Computed values

PET-OMAD-S (machine-learned potential) predicts that the lanthanum scandium oxide La3ScO6 (space group R-3) ((11-20) biaxial strain, ε = -1.5%) has a volume of 16.0 Å³/atom.

SevenNet-0 (machine-learned potential) predicts that pyrite-type PdS2 (space group Pa-3) (remark: doubtful: the cell is unstable against strain in DFT) has a shear modulus (Hill average) of 7.39 GPa, a Young's modulus (Hill average) of 21.63 GPa, an elastic constant C11 of 101.2 GPa, an elastic constant C12 of 93.85 GPa, an elastic constant C44 of 11.76 GPa and a Poisson's ratio (Hill average) of 0.463.

DFT (PBEsol) gives the titanium zirconium selenide TiZrSe4 (space group Imma) a formation energy of -1.21 eV/atom.

DFT (PBE) gives Ga3AlP4 (space group P-4m2) (on the lattice of Ga3AlAs4) a bulk modulus of 41 GPa.

DFT (PBE) predicts that BaYAg2O5 (space group P4/mmm) has a computed band gap of 0.00 eV.

LAK gives CuIn2PS2 (space group I-4m2) an electron effective mass of 0.13 m_e.

DFT (LDA) gives M'-yttrium tantalate (remark: doubtful: it includes the strain energy of another functional's geometry) an energy relative to the C2/m structure of -111.0 meV/atom.

MACE-MPA-0 (machine-learned potential) predicts that the indium gallium aluminum nitride In4Ga3AlN8 (space group P3m1) ((11-20) biaxial strain, ε = -0.5%) has a volume of 13.7 Å³/atom.